First-principles data

B3 magnesium telluride, Cl incorporated on the Te sublattice (ClTe), site fraction 1/16 | GGA-PBEsol | substitution energy E_sub 0.5 eV
Ir3Ni (Pmmm), neutral Ni-on-Ir antisite defect (NiIr) (next to 10 Ir and 2 Ni), 32-site supercell | GGA-PBEsol | average DOS within approximately ±0.4 eV of the Fermi level 1.216 states/eV per atom
ZrMnPt2 (I-4m2), (100)-oriented surface, 3.9 Å thin film | HSE (remark: doubtful: it includes the strain energy of another functional's geometry) | E_surf 1.6 J m⁻²
hexagonal tungsten carbide (P-6m2), Si incorporated on the C sublattice (SiC), 25% Si-doped | optB88-vdW | average DOS within approximately ±0.4 eV of the Fermi level 0.266 states/eV per atom
CdHg6Te7 (Cm), neutral missing Hg atom (VHg) (site 6 of 6), 42-atom cell, μi = μi(pure element) | MS0 (remark: doubtful: it includes the strain energy of another functional's geometry) | E_f 1.9 eV
TaNi2S3 (P21/m), 2D sheet, thickness of 2 layers | DFT-LDA | work function 5.5 eV
CsRbY2Se4 (P-6m2), (11-20)-oriented surface, 10.4 Å thin film | r²SCAN | E_vac − E_VBM 4.3 eV
Hf3Zr2S5Se5 (Cm), 2D sheet, thickness of 2 layers | TASK | calculated bandgap 1.4 eV
Hf6GeAs2 (P-62m), (10-10)-oriented surface, 18.7 Å thin film | GGA-PBEsol | work function 3.9 eV
RbNaCdTe2 (Cccm) | r²SCAN | G_VRH 6.08 GPa | Young's modulus (Voigt–Reuss–Hill average) 16.11 GPa | VRH Poisson's ratio 0.326 | speed of sound (longitudinal, polycrystalline) 2.324 km s⁻¹ | transverse wave speed cT in a polycrystalline solid 1.180 km s⁻¹ | elastic Debye temperature θD 119.0 K
Ti2W5 (R-3m) | MACE-MPA-0 (machine-learned potential) | bulk modulus B 267 GPa
Ca2Au6Sb, thin film exposing the (10-10) face, slab thickness of about 11 Å, indexed in the ordered cell, Au atoms nearest the surface replaced with Ag | HSE | work function 3.3 eV
bismuth telluride (R3m), 2D sheet, thickness of 3 layers | HSE06+D3 | calculated direct gap Eg,dir 0.904 eV | hole effective mass mh* harmonically averaged over directions 4.166 m0 [measured: bulk Bi2Te3 (R-3m): smallest direct gap = 0.18 eV]
CoNi2Sn4 (C2/m), (001)-oriented surface, 5.0 Å thin film | r²SCAN | E_surf 0.9 J m⁻²
B2 IrAl (Pm-3m), Pt incorporated on the Al sublattice (PtAl), site fraction 1/16 | OFR2 | substitution energy E_sub 2.8 eV
chalcopyrite copper gallium sulfide, Li incorporated on the Cu sublattice (LiCu), site fraction 1/10 | r²SCAN | substitution energy E_sub -1.9 eV
WCoGe2Si2 (P4/mmm) | HSE | elastic stiffness constant C33 403.7 GPa | elastic stiffness constant C44 93.31 GPa | VRH Poisson's ratio 0.249
V5CrC4 (Cm) | r²SCAN | volume 10 Å3/atom
AgZnAlTe3 (P1) | HSE | lattice constant a 4.358 angstrom | b-axis lattice constant 6.326 angstrom | c-axis length 7.626 angstrom | ρ_calc 5.332 g/cm^3 | mean NN distance 2.644 angstrom | mean interatomic distance between aluminum and its 4 nearest neighbouring atoms 2.643 angstrom
ordered GaP0.5Sb0.5 (I-42d), (110)-oriented surface, 16.3 Å thin film | HISS | electron affinity (EA) 3.9 eV
BaIr (P63/mmc), Pd substituting for Ir (site 1 of 2), 1 in 16 | optB88-vdW | average DOS within approximately ±0.4 eV of the Fermi level 1.026 states/eV per atom
Zr4Ti3Mn5V4 (I4mm) | MACE-MPA-0 (machine-learned potential) | Γ-point frequency of the computational cell's topmost phonon branch 223.3 cm⁻¹ | excess enthalpy over a mechanical mixture of P4/mmm ZrTi2V and P4/mmm ZrMn2V 41.00 meV/atom
YAgSnTe3 (P21/m), (010)-oriented surface, 8.5 Å thin film | HISS+SOC | calculated direct gap Eg,dir 1.413 eV
nickel selenide (P-3m1), 2D sheet, thickness of 4 layers | r2SCAN+rVV10 | average DOS within approximately ±0.2 eV of the Fermi level 0.840 states/eV per atom